First-principles data

Compound; Symmetry; Method; Density of states within about 0.2 eV of the Fermi level [states/eV per atom]
Y3Zn4Al2; C2/m, #12; r²SCAN; 0.579